DFT results

Compound  Space group  System  Theory  Remark  Result
diamond-cubic Ge  -  Al_{Ge}–P_{Ge} center, at the measured lattice, charge 0, C3v symmetry, local vibrational mode: the 3rd highest of 3, 2-fold degenerate  DFT (r2SCAN)  -  mode frequency (harmonic) 334 cm^-1; vibrational wavenumber in the harmonic approximation using a cell with 64 sites and a single k point 336 cm^-1
monoclinic HfO2  -  Ca_{Hf}–S_{O} center, charge +4, at a 3-fold site of O, C1 symmetry, local vibrational mode: the highest of 3, mainly a stretch of O-S  PBEsol at r²SCAN's lattice  its lab check passed, but had no case like this; the structure may be metastable in r2SCAN  mode frequency (harmonic) 869 cm^-1
bare Cu(111)  -  band of the C-C stretch of CH bonded to two C and Cu (mixed with the bend of CH bonded to two C and Cu; C-C stretch of CH bonded to two C; the higher in wavenumber of 2 such; one mode per cell) at the reacting site after the step RuCp2 → Ru(C5H5)* + C5H5*, 0.9 nm² cell  DFT-PBEsol  such values missed their lab check in r2SCAN+rVV10; the product may have lower forms  harmonic normal-mode frequency 1319 cm^-1
otherwise H-covered Si(110)  -  band of the umbrella of CH3 bonded to Ge (one mode per cell) at the reacting site before the step CH3* + H* → CH4(g) (at two bonded surface atoms (Ge-CH3 and Ge-H)), 1.3 nm² cell  rev-vdW-DF2  -  harmonic normal-mode frequency 1203 cm^-1
hydroxylated (101) face of α-cristobalite SiO2 with 4.9 OH nm⁻² present as single silanols  -  band of the bend of OH bonded to Hf and Si (one mode per cell) at the reacting site after the step O-Hf(OMe)3* + H2O → O-Hf(OH)(OMe)2* + MeOH (earlier: Hf(OMe)4 monomer binds at O-H and loses OMe as MeOH), 1.6 nm² cell  r²SCAN+rVV10  such values missed their lab check in r2SCAN+rVV10; the product may have lower forms  harmonic normal-mode frequency 994 cm^-1
amorphous InGaZnO4 surface model (OH coverage = 6.9 nm⁻²)  -  loss peak (mostly the O-H stretch of OH bonded to Ga) in the infrared difference spectrum (after less before, reacting groups only, field normal to the surface, 20 cm-1 line width) of the step O-SnMe3* + H2O → O-SnMe2(OH)* + CH4 (earlier: SnMe4 binds at O-H and loses Me as CH4), 1.2 nm² cell  r²SCAN+rVV10  such values missed their lab check in r2SCAN+rVV10; one small patch, and a learned potential made the glass; the product may have lower forms  harmonic normal-mode frequency 3814 cm^-1
cubic AsGa  -  Se_{As}–Si_{As} center, charge 0, Cs symmetry, local vibrational mode: the 2nd highest of 3  DFT (r2SCAN)  -  mode frequency (harmonic) 400 cm^-1; vibrational wavenumber in the harmonic approximation using a cell with 64 sites and a single k point 404 cm^-1; harmonic vibrational frequency with silicon-30 substituted for the defect's silicon-28 atom 389 cm^-1
4H-SiC  P63mc  interstitial C next to interstitial O, 4H polytype, charge -2, C1 symmetry, local vibrational mode: the 3rd highest of 4 found about its light atoms, mainly a stretch of C-O  HSE06 at r²SCAN's lattice  may lie within the host's longitudinal optical band  mode frequency (harmonic) 1038 cm^-1
adsorbate-free Ru(0001)  -  band of the rock of CH3 bonded to N (mixed with the antisymmetric deformation of CH3 bonded to N; the highest in wavenumber of 3 such; 4 modes per cell) at the reacting site after the step Ti(NMe2)4 → Ti(NMe2)3* + NMe2*, 1.0 nm² cell  DFT-PBEsol  such values missed their lab check in r2SCAN+rVV10; the product may have lower forms  ω_harm (intensity-weighted mean) 1212 cm^-1
Ir(111), with a quarter layer of O in fcc hollows (2×2)  -  band of the C-H stretch of CH2 bonded to two C (the 3rd highest in wavenumber of 3 such; one mode per cell) at the reacting site after the step Ru(EtCp)2 → C14H17Ru* + H* (Ru(EtCp)2 dissociates at a C-H bond of an ethyl's CH3), 1.0 nm² cell  r²SCAN+rVV10  such values missed their lab check in r2SCAN+rVV10; the product may have lower forms  harmonic normal-mode frequency 2779 cm^-1; band position with Morse anharmonic correction 2610 cm^-1; ν̃_harm with H replaced by ²H 2037 cm^-1
wurtzite AlN  P63mc  B on Al's site next to Mg on Al's site, charge +1, Cs symmetry, local vibrational mode: the 2nd highest of 2  RPBE at r²SCAN's lattice  may lie within the host's longitudinal optical band  mode frequency (harmonic) 943 cm^-1
HfO4Si  I4_1/amd  B_{Si}–La_{Hf} center, charge 0, Cs symmetry, local vibrational mode: the highest of 3  PBEsol at r²SCAN's lattice  its lab check passed, but had no case like this  mode frequency (harmonic) 1213 cm^-1
zinc-blende GeSi  F-43m  Sn_{Ge}–F_{i} center, an ordered alloy, charge +1, C1 but nearly Cs symmetry, further mode above the host's phonon bands: the only one calculated, largest on a Si with 4 Ge as neighbours  DFT (r2SCAN)  the defect has a further local mode, which wasn't calculated  mode frequency (harmonic) 606 cm^-1
clean Si0.25Ge0.75(001)-2×1  -  band of the scissor of AsH2 bonded to Si (one mode per cell) at the reacting site after the step AsH3(g) → AsH2* + H* (at the two atoms of one dimer (bare Si and bare Si)), 2.5 nm² cell  r²SCAN+rVV10  the product may have lower forms  harmonic normal-mode frequency 972 cm^-1; ν̃_harm with H replaced by ²H 692 cm^-1
hydroxylated bixbyite-phase Y2O3(111) with 3.1 × 10¹⁴ bridging OH per cm²  -  band of the bend of OH bonded to three Y (the lower in wavenumber of 2 such; 2 modes per cell) at the reacting site before the step O-H* + MoO2Cl2 → O-MoO2Cl* + HCl, 1.9 nm² cell  DFT-PBEsol  such values missed their lab check in r2SCAN+rVV10  ω_harm (intensity-weighted mean) 501 cm^-1
wurtzite GaN  P63mc  B on Ga's site next to interstitial Ga, charge 0, Cs symmetry, local vibrational mode: the highest of 4, mainly a stretch of N-B  HSE06 at r²SCAN's lattice  -  mode frequency (harmonic) 1593 cm^-1
sinoite (N2OSi2)  -  Al_{Si}–V_{O} center, charge -1, C1 symmetry, local vibrational mode: the 2nd highest of 2, mostly of atoms other than the defect's Al, in a phonon gap  DFT (r2SCAN)  its lab check passed, but had no case like this  mode frequency (harmonic) 854 cm^-1
β-Si3N4(0001) with NH2 and NH coverages of 6.0 and 6.0 nm⁻²  -  band of the rock of NH2 bonded to Hf (one mode per cell) at the reacting site after the step N-HfCl2(NH2)* + NH3 → N-HfCl(NH2)2* + HCl (earlier: HfCl4 binds at N-H and loses Cl as HCl, then NH3 replaces the grafted group's Cl with NH2, releasing HCl), 1.5 nm² cell  r²SCAN+rVV10  such values missed their lab check in r2SCAN+rVV10; the product may have lower forms; less sure, as it couples to atoms that were held  harmonic normal-mode frequency 646 cm^-1; ν̃_harm with H replaced by ²H 482 cm^-1
hydroxylated m-ZrO2(001) (7.5 μ-OH per nm²)  -  band of the bend of OH bonded to two Zr (the highest in wavenumber of 4 such; 4 modes per cell), 1.1 nm² cell  DFT-PBEsol  such values missed their lab check in r2SCAN+rVV10  ω_harm (intensity-weighted mean) 1050 cm^-1
adsorbate-free Rh(111)  -  band of the symmetric Mo-O stretch of O bonded to Mo and Rh (one mode per cell) at the reacting site after the step MoO2Cl2 → MoO2Cl* + Cl*, 1.0 nm² cell  rev-vdW-DF2  such values missed their lab check in r2SCAN+rVV10; the product may have lower forms  harmonic normal-mode frequency 799 cm^-1
hydroxyl-terminated α-Al2O3(0001) (15.3 μ-OH/nm²)  -  band of the Al-O stretch of OH bonded to two Al (one mode per cell) at the reacting site after the step O-SiMe3* + AlMe3 → O-AlMe2* + SiMe4 (earlier: SiMe3(NMe2) binds at O-H and loses NMe2 as HNMe2), 1.4 nm² cell  DFT-PBEsol  such values missed their lab check in r2SCAN+rVV10; the product may have lower forms; less sure, as it couples to atoms that were held  harmonic normal-mode frequency 661 cm^-1
β-Ga2O3  -  C_{O}–Li_{Ga} center, charge +2, at a 6-fold site of Ga, 3-fold site of O and a 4-fold site of O, C1 symmetry, local vibrational mode: the 3rd highest of 3  PBEsol at r²SCAN's lattice  its lab check passed, but had no case like this; the structure may be metastable in r2SCAN; may lie within the host's longitudinal optical band  mode frequency (harmonic) 797 cm^-1
adsorbate-free Mo(110)  -  band of the antisymmetric C-H stretch of CH3 bonded to Ga and Mo (one mode per cell) at the reacting site after the step GaMe3 → GaMe2* + Me*, 1.1 nm² cell  DFT-PBEsol  such values missed their lab check in r2SCAN+rVV10; the product may have lower forms  harmonic normal-mode frequency 3043 cm^-1